Simulation summary

At the DFT (PBEsol) level, LiTaTe2 (space group P6_3/mmc) shows a formation energy of -0.6 eV per atom.

At the DFT (PBEsol) level, ZnY2GeN4 (space group I-42m) shows a formation energy of -0.8 eV per atom.

According to MACE-MPA-0 (machine-learned potential), Hf5Fe4Al (space group P4/mmm) has a formation energy of -0.3 eV per atom.

At the DFT (r2SCAN) level, Au2AgIn (space group I4/mmm) shows a formation energy of -0.1 eV per atom.